{"formula": "bare Cu(100)", "case": "surface Cu atom (bonded to 8 Cu, and to 2 C of the adsorbate; 0.1 Å above the adsorbate-free surface's top heavy atom) beside intact adsorbed acetylacetone (enol), coverage 0.99 per nm²", "xc": "r²SCAN on r²SCAN+rVV10 geometries", "Bader charge of Cu (ground state) [e]": 0.12, "Bader charge of Cu (with the core hole, counting its charge) [e]": 0.61}